DFT results

[DFT-r2SCAN] wurtz-stannite HgCu2SiS4, point defect Te_Hg, 1 out of 4: net spin moment of the cell = 2 μB, largest spin moment on one atom = 0.481 μB
[PBEsol+SOC] spinel Mg2GeO4, point defect P_O, 1 out of 32: net spin moment of the cell = 0.999 μB, largest spin moment on one atom = 0.343 μB, largest orbital moment on one atom, in size = 0.107 μB
[DFT-PBEsol] stannite SnZnCu2Se4, point defect Rh_Cu, 1 out of 8 (remark: doubtful: the moment doesn't fit the electron count, so bands are partly filled on this k-mesh): net spin moment of the cell = 0.963 μB, largest spin moment on one atom = 0.411 μB
[DFT (LDA)] GaAl6As6Sb (Cm), neutral As vacancy (site 3 of 6), 42-atom cell (remark: doubtful): net spin moment of the cell = 0.500 μB, largest spin moment on one atom = 0.038 μB
[AM05] Cs2GeSe3 (C2/m), I substituting for Se (site 1 of 3), 1 in 18: net spin moment of the cell = 1 μB, largest spin moment on one atom = 0.125 μB
[BLYP] triclinic Zr4Sr4O11 (P1, triclinic), point defect Y_Zr (site 4 of 4), 1 out of 8: net spin moment of the cell = 0.968 μB, largest spin moment on one atom = 0.238 μB
[DFT-HSE06] YPd5Te (P4/mmm), Gd substituting for Y, 1 in 4: net spin moment of the cell = 7.984 μB, largest spin moment on one atom = 7.058 μB
[optB86b-vdW] B20 CoSi (P213, cubic), point defect Ti_Co, 1 out of 16 (remark: doubtful: the moment doesn't fit the electron count, so bands are partly filled on this k-mesh): net spin moment of the cell = 2.256 μB, largest spin moment on one atom = 0.499 μB
[TASK] trigonal Ga2In4TeSe5 (P3m1, trigonal), point defect Ge_Ga (next to 1 In and 3 Se), 1 out of 6: net spin moment of the cell = 1 μB, largest spin moment on one atom = 0.195 μB
[vdW-DF2] monoclinic AlGaIn6N8 (Pm, monoclinic), point defect N_i^×, 32-atom supercell: net spin moment of the cell = 1.03 μB, largest spin moment on one atom = 0.379 μB
[DFT-r2SCAN] tetragonal Ga4Fe4Y3 (I-42m, tetragonal), point defect Vac_Y^×, 33-atom supercell (remark: doubtful: the cells may differ in a second way, such as a distortion that only some of them made, so their differences needn't come from the stated change): net spin moment of the cell = 27.83 μB, largest spin moment on one atom = 2.607 μB
[r²SCAN+rVV10] monoclinic La2Cl5At (Pm, monoclinic), point defect Vac_La^× (next to 1 At and 8 Cl), 32-atom supercell (remark: doubtful): net spin moment of the cell = 3 μB
[DFT (LDA)] orthorhombic Mo2Se3Te (Imm2, orthorhombic), point defect Bi_Mo (site 2 of 3), 12.5% Bi-doped (remark: doubtful): net spin moment of the cell = 0.012 μB, largest spin moment on one atom = 0.004 μB
[DFT-r2SCAN] Ti4AlN3 (P63/mmc), Fe substituting for Ti (6-fold site), 12.5% Fe: net spin moment of the cell = 4.014 μB, largest spin moment on one atom = 3.527 μB
[DFT-r2SCAN] alpha-GaAgO2 (R-3m, rhombohedral), point defect Bi_Ag, 1 out of 13: net spin moment of the cell = 2 μB
[DFT (LDA)] monoclinic ZnS (Cm, monoclinic), point defect C_S (site 4 of 5), 1 out of 20 (remark: doubtful: the moment doesn't fit the electron count, so bands are partly filled on this k-mesh): net spin moment of the cell = 1.766 μB, largest spin moment on one atom = 0.877 μB